| Formula | System | Method | Remark | Shortest Zr–O bond [Å] | Maximum bond distance r_max(Zr–O) [Å] | d(Zr–S_ads) [Å] |
|---|---|---|---|---|---|---|
| pristine (-111) facet of m-ZrO₂ | surface Zr atom (bonded to 6 O, and to S of the adsorbate; 1.1 Å below the adsorbate-free surface's top heavy atom) beside intact adsorbed H2S, adsorbed at an areal density of 0.75/nm² | r2SCAN+rVV10 | at best metastable, as a reacted form is lower | 2.08 | 2.30 | 2.85 |